formula	space group	theory	formation energy from the elements [eV per atom]
triclinic MgZrPbO5 (magnesium zirconium lead oxide)	P-1, #2	SevenNet-0 (machine-learned potential)	-2.21
tetragonal LiZn2GaS4 (lithium zinc gallium sulfide)	I-42m, #121	SevenNet-l3i5 (machine-learned potential)	-0.93
tetragonal Y-Ni-Zn compound YNi2Zn4	I4/mmm, #139	r²SCAN	-0.29
CdHg2ZnS4	Cm	HSE06	-0.55